When interstitial carbon paired with off-centre substitutional fluorine on the molybdenum site in Mo [Im-3m, cubic] (108 atoms in the defect-free supercell) is calculated with DFT-r2SCAN, the C-F distance (in the most stable configuration found) is 2.51 Å.